Computed values

- gaseous BMe3(PH3), name: trimethyl(phosphine)boron: G0W0@ωB97X-D3(BJ)//ωB97X-D3(BJ) (remark: not checked against measurements) binding energy of the occupied level numbered 9 from the HOMO, degenerate sets counted once 21.3 eV, binding energy of the occupied level numbered 10 from the HOMO, degenerate sets counted once 21.8 eV, binding energy of the occupied level numbered 11 from the HOMO, degenerate sets counted once 22.9 eV